DFT results

According to r2SCAN, the (100) Th4B2C5 surface (#12) has an E_vac − E_F of 3.0 eV.
According to r2SCAN, ZrV2Al4 (I4/mmm) has a ΔE_f of -0.5 eV/atom.
At the r2SCAN+rVV10 level, the (001) Li2SiS3 surface (#9) shows an E_surf of 0.6 J/m2.
According to r2SCAN, NdGaC (#12) has a density ρ of 6.53 g cm⁻³, an energy above the lowest-energy combination of other phases of -4 meV atom⁻¹ and a DOS at the Fermi level of 0.16 per eV per atom.
According to Boltzmann equation in r2SCAN, monoclinic gallium(III) selenide has a fraction of the phonon thermal conductivity carried by interband tunneling at 300 K (r2SCAN BTE) of 2.00 %, a ratio of the largest to the smallest principal lattice thermal conductivity at 300 K calculated with r2SCAN of 1.45, a minimum over directions of the r2SCAN lattice thermal conductivity (LTC) at 300 K of 4.42 W/(m·K), a r2SCAN average phonon linewidth-to-frequency ratio at 300 K of 1.0 % and an orientation-averaged phonon thermal conductivity at 300 K from r²SCAN Boltzmann transport calculations of 5.26 W/(m·K). In the lab, Ga2Se3 (phase not stated) shows a thermal conductivity of 0.005 W/(cm K), or 0.5 W/(m K) (298 K, lattice part).
According to r2SCAN, YNi5Zn7 (#44) has a ΔE_f of -0.3 eV/atom.
At the r2SCAN level, the (101) K2ZnO2 surface (#72) shows an E_surf of 0.5 J/m2.
At the HSEsol level, stannite Cu2CdSiTe4 shows a calculated band-gap energy of 1.3 eV.
At the r2SCAN+U level, Magnéli phase V5O9 (#2) shows a maximum atomic magnetic moment μ_max of 1.42 μ_B, a volume magnetization μ_0M of 0.58 T, a magnitude of the spin polarization at the Fermi level of 100 % and a ferromagnetic stabilization energy relative to the lowest competing magnetic order of 10 meV per magnetic atom.
According to r2SCAN, In3Te2 (#166) has a shear modulus of 19 GPa and a Young's modulus E of 47 GPa.
At the optB86b-vdW level, Y2CH2 (#164) shows a ΔE_f of -0.6 eV/atom.
At the Boltzmann equation in r2SCAN+rVV10 level, MgCd2Te3 (#9) shows a κ_L,max/κ_L,min at 300 K (r2SCAN, BTE) of 1.17, a 300 K lattice thermal conductivity (LTC) in the lowest-κ direction from r2SCAN Boltzmann transport calculations of 3.27 W/(m·K), a mean relative phonon linewidth at 300 K (BTE, r2SCAN) of 1.74 % and a direction-averaged lattice thermal conductivity κ_L at 300 K from dispersion-corrected r2SCAN of 3.48 W/(m·K).
At the r2SCAN+rVV10 level, Cu2ZnGeTe3S (#8) shows a ΔE_f of -0.3 eV/atom.
At the vdW-DF3-opt2 level, Cs2N2Cl (#12) shows a density ρ of 3.51 g cm⁻³, an energy above the lowest-energy combination of other phases of 34 meV atom⁻¹ and a DOS at the Fermi level of 0.54 per eV per atom.
According to r2SCAN, tristrontium aluminate (#139) has a highest principal lattice thermal conductivity (LTC) at 300 K from an r2SCAN phonon BTE calculation of 10.23 W/(m·K).
According to r2SCAN, KNaTe (#62) has a density ρ of 3.09 g cm⁻³, an energy above the lowest-energy combination of other phases of -39 meV atom⁻¹ and a cohesive energy of 2.62 eV/atom.